Computed values

According to r2SCAN meta-GGA, Ti3GeO4 (Imm2) (remark: doubtful: it includes the strain energy of another functional's geometry) has a ΔEf of -2.28 eV atom⁻¹. At the PET-OMat-S (machine-learned potential) level, FeNiI4 (C2/m) (remark: doubtful: it includes the strain energy of another functional's geometry) shows a ΔEf of -0.22 eV atom⁻¹. According to r2SCAN meta-GGA, Zr2CS MAX phase (P63/mmc) has a ΔEf of -1.59 eV atom⁻¹. According to PET-MAD-S 1.6 (machine-learned potential), ordered Ta0.5Nb0.5C (Imma) has a ΔEf of -0.72 eV atom⁻¹. According to DFT (PBE), TiZr3O8 (Pmmm) (remark: doubtful: it includes the strain energy of another functional's geometry) has a ΔEf of -3.20 eV atom⁻¹. At the PET-OMat-S (machine-learned potential) level, AlB4N4P (R3m) shows a ΔEf of -0.70 eV atom⁻¹. According to r2SCAN meta-GGA, Zr2Co2PSb (R3m) (remark: doubtful: it includes the strain energy of another functional's geometry) has a ΔEf of -0.86 eV atom⁻¹. According to PBE+U, Sr3CrFeO6 (R-3c) has a ΔEf of -2.62 eV atom⁻¹. At the DFT (PBE) level, AgCu2Ga (F-43m) shows a ΔEf of 0.01 eV atom⁻¹. At the DFT (PBEsol) level, BaZn4Si3 (P4/mmm) (remark: doubtful: it includes the strain energy of another functional's geometry) shows a ΔEf of -0.19 eV atom⁻¹. At the DFT (PBE) level, SrCaRu2O6 (Imm2) (remark: doubtful: it includes the strain energy of another functional's geometry) shows a ΔEf of -1.74 eV atom⁻¹. At the DFT (PBEsol) level, InGa2P3 (I-4m2) shows a ΔEf of -0.32 eV atom⁻¹. According to DFT-LDA, AuInSe2 (P3m1) has a ΔEf of -0.20 eV atom⁻¹. At the DFT-LDA level, CrNbO2S2 (Cmmm) (remark: doubtful: it includes the strain energy of another functional's geometry) shows a ΔEf of -1.71 eV atom⁻¹. At the SevenNet-0 (machine-learned potential) level, LiSrLaTi3O9 (P3m1) shows a ΔEf of -3.10 eV atom⁻¹. At the PBE+D3(BJ) level, Mo4S3Se4Te (Pm) shows a ΔEf of -0.74 eV atom⁻¹.